First-principles data

Formula	Space group	Case	Functional	Result	experimental value
Ni2GeO4	Fd-3m	-	HSE	lattice constant a 8.230 Å; density 6.054 g/cm³; mean distance to the nearest neighbour 1.857 Å; shortest distance from Ni to its first shell of neighbours 2.061 Å; longest distance from Ni to its first shell of neighbours 2.061 Å	a = 8.221 Å (spinel)
V5Fe	Cmmm	-	GGA-PBEsol	density of states within about 0.2 eV of the Fermi level 0.952 states/eV per atom	-
anatase HfO$_{2}$	-	+2% strain applied along the [001] axis	PBE0	computed band gap 7.0 eV	HfO2 (phase not stated): band gap = 6.0 eV (gate dielectric)
Y2ZnIn	P4/mmm	-1.2% uniaxial strain along [001]	r²SCAN	mean transverse strain 0.433 %	-